Simulation summary

HSE06 predicts that Na₂InGaGe₄N₈ (Pc) has a calculated energy gap of 2.95 eV.